First-principles data

| crystal | space group | theory | remark | ΔE$_{f}$ [eV/atom] |
|---|---|---|---|---|
| Zr5Ru | C2/m | DFT-LDA | doubtful: it includes the strain energy of another functional's geometry | -0.2 |